Simulation summary

We ran DFT-LDA on Cd3ZnSe2Te2 (space group Cm) (-3% uniaxial strain along [001]) and found that its conduction-band effective mass is 0.05 m₀.